bare Mo(110) versus aminated monoclinic HfO2(001), with 3.8 bridging NH2 and 3.8 bridging OH per nm², initial uptake of Mo(CO)6 with no inhibitor, precursor at 10 Pa by transition-state theory on r2SCAN+rVV10 (no better than guessing on published processes) (remark: this method missed its lab check on sticking probabilities; first steps on ideal surfaces, not a film's selectivity; the limits are for a further step that takes 1 s or no time; the slab has a lower form; this approach missed its lab check on selectivity; uptake on Mo(110) may be too high) -> lower limit of log10 of the uptake rate on Mo(110) over that on nitrided HfO2 (150 °C) 5.1, lower limit of log10 of the uptake rate on Mo(110) over that on nitrided HfO2 (250 °C) 5.2, lower limit of log10 of the uptake rate on Mo(110) over that on nitrided HfO2 (350 °C) 5.2, upper limit of log10 of the uptake rate on Mo(110) over that on nitrided HfO2 (150 °C) 12.9, upper limit of log10 of the uptake rate on Mo(110) over that on nitrided HfO2 (250 °C) 11.2, upper limit of log10 of the uptake rate on Mo(110) over that on nitrided HfO2 (350 °C) 10.0